formula & space group & method & states at the Fermi level [per eV per atom] \\
\hline
Ge$_2$AsTe$_3$ & Immm & r2SCAN+rVV10 & 0.46 \\
Mg4Sn5 & I4/mmm & r2SCAN & 0.45 \\
Sr$_2$FeCuSn$_4$ & Amm2 & r2SCAN & 0.41 \\
Sc$_6$RhAl$_2$ & P$\bar{6}$2m & r2SCAN & 0.76 \\